PbSiAs$_2$ (space group I$\bar{4}$2d, No. 122), using the CdSiAs$_2$ cell parameters | GGA-PBEsol | N(E) within ~0.2 eV of E$_F$: 0.294 states/eV per atom
D022 tantalum trialuminide | mBEEF | N(E) within ~0.2 eV of E$_F$: 0.153 states/eV per atom | mean carrier speed at the Fermi energy: 3.435 10⁵ m/s
tetragonal CsO2 (space group I4/mmm), +2.4% biaxial strain in the (001) plane, other dimensions held | LAK (remark: doubtful: the average over energy may be far from the value at the Fermi level itself, and can even change the other way) | N(E) within ~0.2 eV of E$_F$: 2.313 states/eV per atom
MgScAl6 (space group P4/mmm) | SOGGA11 | N(E) within ~0.2 eV of E$_F$: 0.438 states/eV per atom
InAu2Sb (space group P4/mmm) | rSCAN | N(E) within ~0.2 eV of E$_F$: 0.374 states/eV per atom | mean carrier speed at the Fermi energy: 11.07 10⁵ m/s
Ru$_3$Ga (space group Fm$\bar{3}$m, No. 225), using the Co$_3$Ga cell parameters | LDA (VWN) | N(E) within ~0.2 eV of E$_F$: 1.044 states/eV per atom | mean carrier speed at the Fermi energy: 2.310 10⁵ m/s
InGaP$_2$ (space group Pmm2, No. 25) | PBEsol+D3 | N(E) within ~0.2 eV of E$_F$: 0.351 states/eV per atom | mean carrier speed at the Fermi energy: 10.25 10⁵ m/s
L12 VPd$_3$, +4.5% uniaxial deformation along [001], cell otherwise fixed | WC | N(E) within ~0.2 eV of E$_F$: 1.269 states/eV per atom | spin polarisation of the electronic states near the Fermi level: 85.55 % | largest single-site spin moment (m$_{max}$): 1.389 Bohr magnetons
monoclinic NbTe2 (space group C2/m) | rev-vdW-DF2 | N(E) within ~0.2 eV of E$_F$: 0.422 states/eV per atom
TiAuNiGa (space group F$\bar{4}$3m, No. 216), using the TiPdNiGa cell parameters | LAK | N(E) within ~0.2 eV of E$_F$: 0.551 states/eV per atom | mean carrier speed at the Fermi energy: 4.308 10⁵ m/s | largest single-site spin moment (m$_{max}$): 0.000 Bohr magnetons
PtWTe$_4$ (space group R$\bar{3}$m, No. 166) | revTPSS | N(E) within ~0.2 eV of E$_F$: 0.405 states/eV per atom
2H-TaSe2 (space group P63/mmc) | rev-vdW-DF2 | N(E) within ~0.2 eV of E$_F$: 0.820 states/eV per atom